Task: estimate the G0W0 from r²SCAN result for pyroxene CaZnGe2O6.
Answer: calculated excess of the least direct gap over the band gap by G0W0, before the exciton 0.18 eV

Q: What does r²SCAN+rVV10 give for the (10-17) surface of Th2C (space group R-3m)?
A: The surface energy is 1.21 J/m2.

Q: What does G0W0 from r²SCAN, before the exciton give for InAl2N3 (space group Cmc21)?
A: The calculated band gap by G0W0, before the exciton is 3.91 eV.

Q: What does r2SCAN meta-GGA give for the (001) surface of K3BiO4 (space group P-1)?
A: The surface energy is 0.40 J/m2.

Q: What does HSE06 hybrid DFT give for AgMn4O8 (space group Cm)?
A: The energy of formation is -1.53 eV/atom.

Q: What does r²SCAN+rVV10 give for Ca2LaIr (space group Pnma)?
A: The energy of formation is -0.38 eV/atom.

Task: estimate the r2SCAN meta-GGA result for KBiClF3 (space group Pbca).
Answer: energy of formation -2.47 eV/atom

Q: What does r²SCAN+rVV10 give for KRuP (space group P4/nmm)?
A: The volume is 21.8 Å³/atom.

Q: What does r²SCAN+rVV10 give for Li5Ga4 (space group P-3m1)?
A: The density is 3.96 g/cm³, the energy above competing phases is -4 meV/atom, the cohesive energy is 2.61 eV/atom and the states at Fermi level is 0.13 per eV per atom.
Experimentally, it has a density of 3.8 g/cm³ (trigonal, X-ray diffraction).

Q: What does r²SCAN0 give for Bi2Si3O9 (space group P63/m)?
A: The energy of formation is -2.47 eV/atom.

Q: What does the study of adsorption in HSE06 (starting from r²SCAN+rVV10's structures) give for wurtzite BP(10-10) (space group P63mc)?
A: The adsorption energy of H by HSE06 is -0.41 eV.

Task: estimate the r²SCAN+rVV10 result for Cd4Te3Se (space group Pmm2).
Answer: energy of the cheapest swap of two unlike atoms 2.08 eV